Computed values

Within DFT (PBEsol), monoclinic (P21/c) ZrO2 where La occupies 3.12% of the cation sites and H occupies 1.56% of the anion sites (zero pressure, one Zr31LaO63H SQS) (remark: not checked against measurements) is found to have a smallest of the three pseudocubic lattice parameters of 5.146 Å, a second-longest pseudocubic lattice parameter of 5.222 Å and a longest cell edge in the pseudocubic setting of 5.305 Å.
the gas-phase conversion of W(CH3O)3Cl2 to W(CH3O)4Cl via protonolysis by CH3OH with release of HCl was studied in ωB97X-D3(BJ), where its W–O internuclear separation for the new bond in the first-listed product equals 1.87 Å, its BO_Mayer(W–O) of the new bond in product 1 equals 1.11, its first product's Hirshfeld charge on tungsten equals 0.74 e, its d(H–Cl) of the new bond in the second product equals 1.28 Å and its Mayer bond order of the new H-Cl bond in the second product equals 0.99.
Within r2SCAN meta-GGA, a free-standing 1.73 nm diameter [111] nanowire of niobium metal in Im-3m (37 atoms per unit cell) (remark: magnetic here, unlike the bulk, perhaps spuriously; functionals differ widely on its moments; its moments gain little, and may vanish with more k-points; another spin state competes) is found to have a maximum atomic magnetic moment of 0.16 Bohr magnetons and a lowest signed atom-resolved magnetic moment (positive along the largest moment) of -0.12 Bohr magnetons.
Within PBEsol + non-self-consistent spin-orbit coupling on rescaled r2SCAN geometries, a free-standing 0.69 nm thick (100) film of niobium arsenide in I41md (4 layers of atoms, upper face decorated with ordered fluorine adatoms (2.4 nm⁻²), J ∥ [001], T = 300 K) (remark: not checked against measurements; a slightly lower magnetic state may exist) is found to have a ballistic conductance per unit width at E − E_F = -0.2 eV of 0.987 G₀/nm, a ballistic conductance per unit width at E − E_F = -0.1 eV of 1.47 G₀/nm, a ballistic conductance per unit width at E − E_F = +0.1 eV of 1.93 G₀/nm and a ballistic conductance per unit width at E − E_F = +0.2 eV of 1.69 G₀/nm.
Within PBEsol ΔSCF on r2SCAN+rVV10 geometries, a C atom (bonded to 3 H and C; one of 2 alike) of intact adsorbed iPrOH on structurally distorted (100)-oriented cubic TaN with a bare surface (adsorption density 0.65 nm⁻²) (remark: not checked against measurements; the thin slab distorts; the surface is metastable, as it has a lower form; the slab is probably too thin, so it may be 0.4 eV off; the hole is probably overscreened in this small cell) is found to have a core-level C 1s binding-energy shift (relative to C bonded to 3 H and C in gaseous iPrOH, a mean over 2 such atoms, after adding the adsorbate-free surface's work function) of -1.08 eV.
Within B3LYP-D4/C-PCM, the second transition state in the aqueous cleavage of the Si-N bond of Si(OH)3-NHSi(OH)3 (a cluster model of silicon nitride) by two HF (3 further explicit waters, etchant at 1 mol/L, its parts already together, associative path; at this point: Si-N breaks) is found to have a r(Si–N_leaving) of 2.308 Å and an unsigned wavenumber of the imaginary mode of 128 cm^-1.
Within r2SCAN on HSE06 geometries, Mg on Si's site next to vanadium (V, which isn't a vacancy) on Si's site in 4H-SiC in P63mc (4H polytype, charge -2, spin 1/2, on the quasi-cubic site of Si and the quasi-cubic site of Si, about C1 symmetry, nucleus: Si with 4 C at 1.81 to 1.91 Å, 3.1 Å from the atom with the most spin) (remark: the isotropic part lacks core polarization) is found to have a ²⁹Si isotropic hyperfine coupling constant of -32.0 MHz and a silicon-29 dipolar hyperfine coupling constant (A∥ − A_iso)/2 of -1.43 MHz.
H_i defect in amorphous In-W oxide, cation ratio In:W = 14:1 (averaged over sites) was studied in DD-PBE0 (remark: a learned potential made the glass; not checked against measurements), where its lowest barrier for a single proton hop to another O in the +1 charge state equals 0.60 eV.